Simulation summary

Sc3CuZn3Si2 [P-62m, no. 189] by PET-MAD-S 1.6 (machine-learned potential) => second-order elastic constant C44 85.78 GPa, polycrystalline Poisson's ratio ν (Hill average) 0.211, longitudinal wave velocity of the polycrystalline aggregate 5.897 km s⁻¹, shear sound speed (polycrystalline) 3.568 km s⁻¹, θD from elastic constants 464.3 K
GaAlSe3 [R32, no. 155] by PET-OMAD-S (machine-learned potential) => second-order elastic constant C44 21.95 GPa, polycrystalline Poisson's ratio ν (Hill average) 0.329, longitudinal wave velocity of the polycrystalline aggregate 4.635 km s⁻¹, shear sound speed (polycrystalline) 2.342 km s⁻¹, θD from elastic constants 284.1 K
ZrRuNiAl [F-43m, no. 216] by DFT (PBEsol) => second-order elastic constant C44 81.30 GPa, polycrystalline Poisson's ratio ν (Hill average) 0.381, longitudinal wave velocity of the polycrystalline aggregate 5.607 km s⁻¹, shear sound speed (polycrystalline) 2.459 km s⁻¹, θD from elastic constants 338.3 K
Ti5Ta [P-62m] by HISS (remark: doubtful: the cell is unstable against strain in DFT) => second-order elastic constant C44 57.28 GPa, polycrystalline Poisson's ratio ν (Hill average) 0.346, longitudinal wave velocity of the polycrystalline aggregate 5.658 km s⁻¹, shear sound speed (polycrystalline) 2.748 km s⁻¹, θD from elastic constants 355.2 K
Li2MgHgN2 [R3m] by PET-OMat-S (machine-learned potential) => second-order elastic constant C44 70.32 GPa, polycrystalline Poisson's ratio ν (Hill average) 0.258, longitudinal wave velocity of the polycrystalline aggregate 4.922 km s⁻¹, shear sound speed (polycrystalline) 2.813 km s⁻¹, θD from elastic constants 405.6 K
ordered AlP0.5As0.5 [R-3m, no. 166] by GFN1-xTB (tight binding) => second-order elastic constant C44 54.49 GPa, polycrystalline Poisson's ratio ν (Hill average) 0.313, longitudinal wave velocity of the polycrystalline aggregate 5.917 km s⁻¹, shear sound speed (polycrystalline) 3.088 km s⁻¹, θD from elastic constants 401.3 K
ZrSn3S8 [R-3m, no. 166] by PET-MAD-S 1.6 (machine-learned potential) => second-order elastic constant C44 23.91 GPa, polycrystalline Poisson's ratio ν (Hill average) 0.245, longitudinal wave velocity of the polycrystalline aggregate 4.433 km s⁻¹, shear sound speed (polycrystalline) 2.576 km s⁻¹, θD from elastic constants 295.6 K
MgHg3S4 [P-43m] by DFT (PBEsol) => second-order elastic constant C44 24.13 GPa, polycrystalline Poisson's ratio ν (Hill average) 0.376, longitudinal wave velocity of the polycrystalline aggregate 3.562 km s⁻¹, shear sound speed (polycrystalline) 1.587 km s⁻¹, θD from elastic constants 183.3 K
NbVW2 [Fm-3m] by DFT (PBEsol) => second-order elastic constant C44 61.87 GPa, polycrystalline Poisson's ratio ν (Hill average) 0.362, longitudinal wave velocity of the polycrystalline aggregate 5.091 km s⁻¹, shear sound speed (polycrystalline) 2.367 km s⁻¹, θD from elastic constants 319.3 K
NbRuIr [P63/mmc, no. 194] by MACE-MPA-0 (machine-learned potential) => second-order elastic constant C44 76.63 GPa, polycrystalline Poisson's ratio ν (Hill average) 0.351, longitudinal wave velocity of the polycrystalline aggregate 5.713 km s⁻¹, shear sound speed (polycrystalline) 2.735 km s⁻¹, θD from elastic constants 367.2 K
Mn2GaSi [P4/mmm] by hybrid DFT (HSE06) (remark: doubtful) => second-order elastic constant C44 12.01 GPa, polycrystalline Poisson's ratio ν (Hill average) 0.306, longitudinal wave velocity of the polycrystalline aggregate 4.004 km s⁻¹, shear sound speed (polycrystalline) 2.115 km s⁻¹, θD from elastic constants 281.0 K
Y3FeZn2 [P4/mmm, no. 123] by PET-OMat-S (machine-learned potential) => second-order elastic constant C44 10.47 GPa, polycrystalline Poisson's ratio ν (Hill average) 0.325, longitudinal wave velocity of the polycrystalline aggregate 3.447 km s⁻¹, shear sound speed (polycrystalline) 1.755 km s⁻¹, θD from elastic constants 209.9 K
Cu2InBSe4 [I-4, no. 82] by PET-OMAD-S (machine-learned potential) => second-order elastic constant C44 39.37 GPa, polycrystalline Poisson's ratio ν (Hill average) 0.322, longitudinal wave velocity of the polycrystalline aggregate 4.409 km s⁻¹, shear sound speed (polycrystalline) 2.260 km s⁻¹, θD from elastic constants 276.9 K
V4As2CN [P-3m1, no. 164] by PET-OMAD-S (machine-learned potential) => second-order elastic constant C44 146.8 GPa, polycrystalline Poisson's ratio ν (Hill average) 0.277, longitudinal wave velocity of the polycrystalline aggregate 7.088 km s⁻¹, shear sound speed (polycrystalline) 3.936 km s⁻¹, θD from elastic constants 578.8 K
BeAg2SiTe4 [I-4] by PET-OMat-S (machine-learned potential) => second-order elastic constant C44 24.48 GPa, polycrystalline Poisson's ratio ν (Hill average) 0.320, longitudinal wave velocity of the polycrystalline aggregate 3.535 km s⁻¹, shear sound speed (polycrystalline) 1.821 km s⁻¹, θD from elastic constants 198.4 K
ZnInAsS [R3m, no. 160] by DFT (PBEsol) => second-order elastic constant C44 23.90 GPa, polycrystalline Poisson's ratio ν (Hill average) 0.308, longitudinal wave velocity of the polycrystalline aggregate 4.405 km s⁻¹, shear sound speed (polycrystalline) 2.318 km s⁻¹, θD from elastic constants 267.9 K
CuIn3P2Te2 [P-4m2] by PET-MAD-S 1.6 (machine-learned potential) => second-order elastic constant C44 34.26 GPa, polycrystalline Poisson's ratio ν (Hill average) 0.308, longitudinal wave velocity of the polycrystalline aggregate 4.040 km s⁻¹, shear sound speed (polycrystalline) 2.128 km s⁻¹, θD from elastic constants 233.7 K
Sr2NaO2Br [R-3m] by SevenNet-l3i5 (machine-learned potential) => second-order elastic constant C44 2.11 GPa, polycrystalline Poisson's ratio ν (Hill average) 0.391
Mg2Y3Ag [P4/mmm, no. 123] by PET-OMat-S (machine-learned potential) => second-order elastic constant C44 34.06 GPa, polycrystalline Poisson's ratio ν (Hill average) 0.281, longitudinal wave velocity of the polycrystalline aggregate 4.153 km s⁻¹, shear sound speed (polycrystalline) 2.292 km s⁻¹, θD from elastic constants 256.1 K
AlMo7 [P4/mmm] by EAM (force field) => second-order elastic constant C44 93.01 GPa, polycrystalline Poisson's ratio ν (Hill average) 0.294, longitudinal wave velocity of the polycrystalline aggregate 6.119 km s⁻¹, shear sound speed (polycrystalline) 3.303 km s⁻¹, θD from elastic constants 437.0 K
TiMo2Al2 [P4/mbm, no. 127] by MACE-MPA-0 (machine-learned potential) => second-order elastic constant C44 103.4 GPa, polycrystalline Poisson's ratio ν (Hill average) 0.327, longitudinal wave velocity of the polycrystalline aggregate 7.187 km s⁻¹, shear sound speed (polycrystalline) 3.644 km s⁻¹, θD from elastic constants 488.2 K
B3AlP2Sb2 [P3m1] by MACE-MPA-0 (machine-learned potential) => second-order elastic constant C44 34.51 GPa, polycrystalline Poisson's ratio ν (Hill average) 0.316, theoretical Vickers hardness (Hv, empirical model) 6.059 GPa, longitudinal wave velocity of the polycrystalline aggregate 5.893 km s⁻¹, shear sound speed (polycrystalline) 3.056 km s⁻¹, θD from elastic constants 391.3 K
CaOsRuO6 [P312] by MACE-MPA-0 (machine-learned potential) => second-order elastic constant C44 23.53 GPa, polycrystalline Poisson's ratio ν (Hill average) 0.313, longitudinal wave velocity of the polycrystalline aggregate 4.332 km s⁻¹, shear sound speed (polycrystalline) 2.260 km s⁻¹, θD from elastic constants 317.7 K
AgAl2B6 [P6/mmm, no. 191] by PET-OMat-S (machine-learned potential) => second-order elastic constant C44 9.97 GPa, polycrystalline Poisson's ratio ν (Hill average) 0.354